DFT results

Q: What does r2SCAN give for FeNi<sub>2</sub>Rh<sub>5</sub> (space group I4/mmm)?
A: The hyperbolic spectral bandwidth Δ(ħω) is 0.00 eV and the mean interband ε″ (800–2500 nm) is 85.

Q: What does r2SCAN give for Ba<sub>2</sub>SrAl<sub>2</sub>Sn<sub>2</sub> (space group Immm)?
A: The hyperbolic spectral bandwidth Δ(ħω) is 0.21 eV and the mean interband ε″ (800–2500 nm) is 9.9.

Task: estimate the r2SCAN result for AgZn (space group I41/amd).
Answer: hyperbolic spectral bandwidth Δ(ħω) 0.00 eV and mean interband ε″ (800–2500 nm) 25

Q: What does r2SCAN give for LaYCu<sub>2</sub>Ge<sub>2</sub> (space group P-3m1)?
A: The hyperbolic spectral bandwidth Δ(ħω) is 0.00 eV and the mean interband ε″ (800–2500 nm) is 24.

Q: What does r2SCAN give for La<sub>2</sub>Pd<sub>15</sub>Au<sub>2</sub> (space group R-3m)?
A: The hyperbolic spectral bandwidth Δ(ħω) is 0.00 eV and the mean interband ε″ (800–2500 nm) is 42.

Q: What does r2SCAN give for YRhZn11 (space group C2/m)?
A: The hyperbolic spectral bandwidth Δ(ħω) is 0.00 eV and the mean interband ε″ (800–2500 nm) is 55.

Task: estimate the r2SCAN result for Zr<sub>4</sub>RhZn<sub>3</sub> (space group P4/mmm).
Answer: hyperbolic spectral bandwidth Δ(ħω) 0.00 eV and mean interband ε″ (800–2500 nm) 37

Task: estimate the r2SCAN result for Fe<sub>5</sub>Si (space group P4/mmm).
Answer: hyperbolic spectral bandwidth Δ(ħω) 0.00 eV and mean interband ε″ (800–2500 nm) 42

Q: What does r2SCAN give for Y3Ni2Ga4 (space group C2/m)?
A: The hyperbolic spectral bandwidth Δ(ħω) is 0.00 eV and the mean interband ε″ (800–2500 nm) is 42.

Task: estimate the r2SCAN result for BaMg<sub>4</sub>Cu (space group Pmma).
Answer: hyperbolic spectral bandwidth Δ(ħω) 0.00 eV and mean interband ε″ (800–2500 nm) 38

Q: What does r2SCAN give for Hf<sub>3</sub>ZnC<sub>2</sub> (space group P6<sub>3</sub>/mmc)?
A: The hyperbolic spectral bandwidth Δ(ħω) is 0.00 eV and the mean interband ε″ (800–2500 nm) is 33.

Q: What does r2SCAN give for Ag<sub>5</sub>Zn<sub>2</sub>Ga<sub>2</sub> (space group P-1)?
A: The hyperbolic spectral bandwidth Δ(ħω) is 0.00 eV and the mean interband ε″ (800–2500 nm) is 55.

Q: What does r2SCAN give for Ag<sub>5</sub>Zn<sub>2</sub>Sn (space group I4/mmm)?
A: The hyperbolic spectral bandwidth Δ(ħω) is 0.00 eV and the mean interband ε″ (800–2500 nm) is 41.

Task: estimate the r2SCAN result for URh2Si2 (uranium rhodium silicide) (space group I4/mmm, #139).
Answer: hyperbolic spectral bandwidth Δ(ħω) 0.00 eV and mean interband ε″ (800–2500 nm) 37

Task: estimate the r2SCAN result for TiTaPdPt (space group P4mm).
Answer: hyperbolic spectral bandwidth Δ(ħω) 0.00 eV and mean interband ε″ (800–2500 nm) 39

Task: estimate the r2SCAN result for Ba<sub>2</sub>Cu<sub>2</sub>In (space group C2/c).
Answer: hyperbolic spectral bandwidth Δ(ħω) 0.00 eV and mean interband ε″ (800–2500 nm) 39

Task: estimate the r2SCAN+rVV10 result for GeIrS<sub>4</sub> (space group C2/m).
Answer: hyperbolic spectral bandwidth Δ(ħω) 0.00 eV and mean interband ε″ (800–2500 nm) 7.2

Task: estimate the r2SCAN result for Ca<sub>2</sub>Al<sub>5</sub> (space group C2/m).
Answer: hyperbolic spectral bandwidth Δ(ħω) 0.00 eV and mean interband ε″ (800–2500 nm) 35

Q: What does r2SCAN give for Y<sub>4</sub>RuIr<sub>2</sub> (space group R-3m)?
A: The hyperbolic spectral bandwidth Δ(ħω) is 0.00 eV and the mean interband ε″ (800–2500 nm) is 39.

Task: estimate the r2SCAN result for YPdCu (space group C2/m).
Answer: hyperbolic spectral bandwidth Δ(ħω) 0.00 eV and mean interband ε″ (800–2500 nm) 33

Q: What does r2SCAN give for Ca<sub>2</sub>Pd<sub>2</sub>Al (space group Immm)?
A: The hyperbolic spectral bandwidth Δ(ħω) is 0.00 eV and the mean interband ε″ (800–2500 nm) is 34.

Task: estimate the r2SCAN result for YZrRh (space group P-62m).
Answer: hyperbolic spectral bandwidth Δ(ħω) 0.00 eV and mean interband ε″ (800–2500 nm) 29

Task: estimate the r2SCAN result for SrPd<sub>2</sub>Al<sub>2</sub> (space group I4/mmm).
Answer: hyperbolic spectral bandwidth Δ(ħω) 0.00 eV and mean interband ε″ (800–2500 nm) 39

Q: What does r2SCAN give for CaSc<sub>3</sub>Al<sub>8</sub> (space group P3m1)?
A: The hyperbolic spectral bandwidth Δ(ħω) is 0.00 eV and the mean interband ε″ (800–2500 nm) is 38.